Computed values

Compound; Symmetry; System; Method; Remark; Result
ordered Cd0.2Zn0.8Te; R3m; -; PBEsol+D3; -; electron effective mass 0.08 m_e
Rb2AgAlBr6; Fm-3m; lattice parameters set to Rb2AgAlCl6 values; HISS; -; calculated band gap 2.98 eV
BaSrBiAsO6; R3; -; hybrid DFT (HSE06); without LO-TO splitting; highest zone-center phonon 713 cm-1
Cs2Li2SeTe; P4mm; -; DFT (r2SCAN); doubtful; electron effective mass 0.76 m_e